DFT results

TaWCo4 (P63mc), (10-10) surface, 8.1 Å film
functional: HSE06
DOS within ~0.2 eV of E$_F$: 0.735 states/eV per atom